Calculated properties

We ran DFT-PBEsol on Zr2Co2GeSb [I-42d] and found that its V/N is 17.4 Å³/atom.